Calculated properties

r2SCAN shifted to the HSE06 gap predicts that CsNaTiF$_{6}$ (Pbcm) has an index of refraction for a-polarized light (589 nm) of 1.51, an index of refraction along b at a wavelength of 589 nm of 1.50 and a c-axis refractive index at 589 nm of 1.52.
r2SCAN+rVV10 shifted to the HSE06 gap gives C$_{12}$H$_{8}$FeN$_{4}$S$_{2}$ (C2/c) a n(589 nm) at 37° from the a axis of 1.80, an index of refraction at 589 nm for light polarized 14° from the c-axis of 2.42 and an index of refraction along b at a wavelength of 589 nm of 2.49.
r2SCAN shifted to the HSE06 gap predicts that Cd$_{3}$(AsO$_{4}$)$_{2}$ (P2$_{1}$/c) has an index of refraction along b at a wavelength of 589 nm of 1.84, a n(589 nm) at 39° from the a axis of 1.84 and an index of refraction at 589 nm for light polarized 30° from the c-axis of 1.87.
r2SCAN+rVV10 shifted to the HSE06 gap gives ScRbGeCl6 (P312, #149) a refractive index perpendicular to the c axis at 589 nm of 1.90 and a c-axis refractive index at 589 nm of 1.81.